First-principles data

Formula  Space group  System  Theory  Remark  Result
monoclinic gallium sesquioxide  -  Zr_Ga-Va_Ga, on the Ga site with 4 O neighbours at a mean 1.84 Å and the Ga site with 4 O neighbours at a mean 1.84 Å, net spin 2 μB at charge 0 and 1 μB at charge -1  HISS  it has rearranged away from the named sites; one charge is never the lowest (negative U); the host also self-traps holes; such barriers missed their lab check, and real ones can be far lower  Marcus barrier height for hole trapping at the defect with charge -1 0.22 eV
zincblende gallium monoarsenide  No. 216  Auᵢ, net spin 1 μB at charge 0 and 0 μB at charge -1, in a metastable form at charge -1  hybrid DFT (HSE06)  one charge is never the lowest (negative U); other motions may carry the capture; such barriers missed their lab check, and real ones can be far lower  Marcus barrier height for hole trapping at the defect with charge -1 0.38 eV
zincblende zinc monosulfide  -  Va_Zn, net spin 0 μB at charge 0 and 1 μB at charge -1  hybrid DFT (HSE06)  one charge is never the lowest (negative U); other motions may carry the capture; one vibration describes it poorly; from an extrapolated curve; such barriers missed their lab check, and real ones can be far lower  Marcus barrier height for hole trapping at the defect with charge -1 0.12 eV
alpha-aluminum(III) oxide  -  Tc_Al, net spin 3 μB at charge +1 and 2 μB at charge 0  HISS  such barriers missed their lab check, and real ones can be far lower  Marcus barrier height for hole trapping at the defect with charge 0 2.43 eV
4H-carborundum  -  P_Si-Va_Si, on the hexagonal site of Si and the quasi-cubic site of Si, net spin 3 μB at charge 0 and 2 μB at charge -1, in a metastable form at charge -1  hybrid DFT (HSE06)  the spin is unsure; such barriers missed their lab check, and real ones can be far lower  Marcus-theory energy barrier to electron capture, initial charge 0 0.98 eV; classical barrier for hole capture at charge state -1 (configuration-coordinate diagram) 2.15 eV; Marcus barrier height for hole trapping at the defect with charge -1 2.14 eV
ordered Hf₀.₅Zr₀.₅O₂  No. 7  Ga_Hf-Va_O, on the O site with 2 Hf + 1 Zr neighbours at a mean 2.11 Å, net spin 0 μB at charge +1 and 1 μB at charge 0, in a metastable form at charge +1  hybrid DFT (HSE06)  one charge is never the lowest (negative U); such barriers missed their lab check, and real ones can be far lower  Marcus-theory energy barrier to electron capture, initial charge +1 0.01 eV
diamond cubic elemental silicon  -  Zn_Si-Cᵢ, net spin 1 μB at charge +1 and 0 μB at charge 0  DFT (r2SCAN)  it has rearranged away from the named sites; the same atoms are lower as another defect; such barriers missed their lab check, and real ones can be far lower  Marcus-theory energy barrier to electron capture, initial charge +1 0.20 eV; classical barrier for hole capture at charge state 0 (configuration-coordinate diagram) 0.02 eV; Marcus barrier height for hole trapping at the defect with charge 0 0.01 eV
β-trisilicon tetranitride  -  O_N-Va_N, on the N site with 3 Si neighbours at a mean 1.73 Å and the N site with 3 Si neighbours at a mean 1.74 Å, net spin 0 μB at charge 0 and 1 μB at charge -1, in a metastable form at charge -1  DFT (r2SCAN)  such barriers missed their lab check, and real ones can be far lower  Marcus-theory energy barrier to electron capture, initial charge 0 0.01 eV; Marcus barrier height for hole trapping at the defect with charge -1 2.29 eV